Computed values

Mg2Co5B4 [No. 69] by r2SCAN -> energy of the cheapest swap of two unlike atoms 2.14 eV
CuIn3Sb2Te2 [P-4m2] by r2SCAN+rVV10 -> energy of the cheapest swap of two unlike atoms 0.31 eV